Calculated properties

## AuNi2Sn2 in Pmma
GGA-PBEsol results
density of states within about 0.2 eV of the Fermi level: 0.432 states/eV per atom

## cubic CdPd$_2$Ag in Fm-3m, No. 225
HSE06 hybrid DFT results
density of states within about 0.2 eV of the Fermi level: 0.169 states/eV per atom
mean Fermi velocity: 10.95 10⁵ m/s

## tetragonal BaMgIn$_3$ in I-4m2, No. 119, -0.75% uniaxial strain along [100]
HSE06 hybrid DFT results
density of states within about 0.2 eV of the Fermi level: 0.259 states/eV per atom

## monoclinic SnWSSe$_3$ in Pm, No. 6
r2SCAN+SOC results
density of states within about 0.2 eV of the Fermi level: 0.236 states/eV per atom